CaRh2O6 [P-31m] was studied in r2SCAN shifted to the HSE06 gap, where its calculated absorption onset relative to the band gap equals 0.01 eV, its optical absorption edge at 10 μm⁻¹ (direct transitions only) equals 1.19 eV, its α_direct at λ = 589 nm equals 51 per μm and its photovoltaic efficiency limit of a 0.5 μm film from direct optical transitions equals 33.0 %.
TaTcS4 [Pm] was studied in r2SCAN+rVV10 shifted to the HSE06 gap, where its calculated absorption onset relative to the band gap equals 0.90 eV, its optical absorption edge at 10 μm⁻¹ (direct transitions only) equals 1.97 eV and its photovoltaic efficiency limit of a 0.5 μm film from direct optical transitions equals 10.9 %.
Within r2SCAN shifted to the HSE06 gap + spin-orbit coupling, trigonal BiPbCsI₆ [P312, trigonal] is found to have a calculated absorption onset relative to the band gap of 0.13 eV, an optical absorption edge at 10 μm⁻¹ (direct transitions only) of 2.57 eV, an α_direct at λ = 589 nm of 0.00 per μm and a photovoltaic efficiency limit of a 0.5 μm film from direct optical transitions of 14.9 %.
Within r2SCAN+rVV10 shifted to the HSE06 gap, monoclinic YPm₂Li₃Te₆ [C2/m, monoclinic] (remark: 4f levels left out) is found to have a calculated absorption onset relative to the band gap of 1.26 eV, an optical absorption edge at 10 μm⁻¹ (direct transitions only) of 2.74 eV, an α_direct at λ = 589 nm of 0.00 per μm and a photovoltaic efficiency limit of a 0.5 μm film from direct optical transitions of 5.0 %.
Within r2SCAN shifted to the HSE06 gap, rhombohedral Np₃Tl₂KO₁₂ [R3̄m, rhombohedral] is found to have a calculated absorption onset relative to the band gap of 0.78 eV, an optical absorption edge at 10 μm⁻¹ (direct transitions only) of 3.16 eV, an α_direct at λ = 589 nm of 0.00 per μm and a photovoltaic efficiency limit of a 0.5 μm film from direct optical transitions of 5.3 %.
orthorhombic YLiRb₂Sb₂ [Ibam, orthorhombic] was studied in r2SCAN+rVV10 shifted to the HSE06 gap, where its calculated absorption onset relative to the band gap equals 0.59 eV, its optical absorption edge at 10 μm⁻¹ (direct transitions only) equals 2.33 eV, its α_direct at λ = 589 nm equals 0.74 per μm and its photovoltaic efficiency limit of a 0.5 μm film from direct optical transitions equals 19.2 %.
Within r2SCAN+rVV10 shifted to the HSE06 gap, orthorhombic NbAuRb₂S₄ [Fddd, orthorhombic] is found to have a calculated absorption onset relative to the band gap of 0.22 eV, an optical absorption edge at 10 μm⁻¹ (direct transitions only) of 3.07 eV, an α_direct at λ = 589 nm of 0.00 per μm and a photovoltaic efficiency limit of a 0.5 μm film from direct optical transitions of 10.0 %.
monoclinic UCdNa₂Se₄ [P2/m, monoclinic] was studied in r2SCAN+rVV10 shifted to the HSE06 gap, where its calculated absorption onset relative to the band gap equals 0.36 eV, its optical absorption edge at 10 μm⁻¹ (direct transitions only) equals 3.12 eV, its α_direct at λ = 589 nm equals 0.00 per μm and its photovoltaic efficiency limit of a 0.5 μm film from direct optical transitions equals 9.1 %.
Within r2SCAN shifted to the HSE06 gap, orthorhombic Hf₂YLiN₄ [Cmcm, orthorhombic] is found to have a calculated absorption onset relative to the band gap of 0.87 eV, an optical absorption edge at 10 μm⁻¹ (direct transitions only) of 2.41 eV, an α_direct at λ = 589 nm of 4.6 per μm and a photovoltaic efficiency limit of a 0.5 μm film from direct optical transitions of 13.1 %.
Within r2SCAN+rVV10 shifted to the HSE06 gap, orthorhombic Ba₄Te₃S [Pmmm, orthorhombic] is found to have a calculated absorption onset relative to the band gap of 0.33 eV, an optical absorption edge at 10 μm⁻¹ (direct transitions only) of 2.89 eV, an α_direct at λ = 589 nm of 0.00 per μm and a photovoltaic efficiency limit of a 0.5 μm film from direct optical transitions of 9.4 %.
Within r2SCAN+U shifted to the HSE06 gap, orthorhombic PaGeV₂O₈ [Cmm2, orthorhombic] is found to have a calculated absorption onset relative to the band gap of 0.64 eV, an optical absorption edge at 10 μm⁻¹ (direct transitions only) of 2.76 eV, an α_direct at λ = 589 nm of 0.00 per μm and a photovoltaic efficiency limit of a 0.5 μm film from direct optical transitions of 6.5 %.
Within r2SCAN+U shifted to the HSE06 gap, RbMnHP3O10 [C2/c] is found to have a calculated absorption onset relative to the band gap of 0.41 eV, an optical absorption edge at 10 μm⁻¹ (direct transitions only) of 6.50 eV, an α_direct at λ = 589 nm of 0.00 per μm and a photovoltaic efficiency limit of a 0.5 μm film from direct optical transitions of 4.4 %.
Within r2SCAN shifted to the HSE06 gap, orthorhombic Er₂BaS₄ [Pnma, orthorhombic] (remark: 4f levels left out) is found to have a calculated absorption onset relative to the band gap of 0.83 eV, an optical absorption edge at 10 μm⁻¹ (direct transitions only) of 4.07 eV, an α_direct at λ = 589 nm of 0.00 per μm and a photovoltaic efficiency limit of a 0.5 μm film from direct optical transitions of 2.0 %.
monoclinic Mn₆OF₁₁ [Cm, monoclinic] was studied in r2SCAN+U shifted to the HSE06 gap, where its calculated absorption onset relative to the band gap equals 0.22 eV, its optical absorption edge at 10 μm⁻¹ (direct transitions only) equals 2.06 eV, its α_direct at λ = 589 nm equals 9.1 per μm and its photovoltaic efficiency limit of a 0.5 μm film from direct optical transitions equals 15.9 %.
monoclinic Bi₂ZnCa₂ [P2₁/c, monoclinic] was studied in r2SCAN+rVV10 shifted to the HSE06 gap, where its calculated absorption onset relative to the band gap equals 0.34 eV, its optical absorption edge at 10 μm⁻¹ (direct transitions only) equals 1.52 eV, its α_direct at λ = 589 nm equals 30 per μm and its photovoltaic efficiency limit of a 0.5 μm film from direct optical transitions equals 15.9 %.
Within r2SCAN+rVV10 shifted to the HSE06 gap, VSeI [I-4m2] is found to have a calculated absorption onset relative to the band gap of 0.00 eV, an optical absorption edge at 10 μm⁻¹ (direct transitions only) of 1.73 eV, an α_direct at λ = 589 nm of 12 per μm and a photovoltaic efficiency limit of a 0.5 μm film from direct optical transitions of 32.0 %.